DFT results

formula, space group, case, theory, remark, result
trigonal Ga6ScY2, P-31m, "Ga_Sc^0 defect, 54-atom simulation cell, with respect to the elemental phases", HSE06 hybrid DFT, doubtful: it includes the strain energy of another functional's geometry, E_form 2.81 eV
orthorhombic Cu3AlW10Ti2, Fmm2, -, HSE06 hybrid DFT, -, electronic density of states near the Fermi level (within about 0.4 eV) 0.732 states/eV per atom; mixing energy relative to TiW5Al2 and TiW5Cu2 in the P-4m2 structure 14.34 meV per atom
orthorhombic BiCuSF2, Cmcm, -, DFT (PBEsol), -, polycrystalline shear wave velocity 1.524 km s⁻¹; ΘD (elastic) 197.1 K
Ti5NiSb3, P63/mcm, "Hf substituting for Ti (8-fold site), 1 in 20", OFR2, doubtful: it includes the strain energy of another functional's geometry, ΔE_sub 0.28 eV